Computed values

Within DFT (r2SCAN), ordered Sn0.125Ge0.875 [C2/m, No. 12] is found to have a density of states within about 0.4 eV of the Fermi energy of 0.034 states/eV per atom.
HgBiAs(11-20) surface [P3m1, No. 156] (t_film = 4.1 Å) was studied in r2SCAN+SOC, where its electron affinity χ equals 4.1 eV.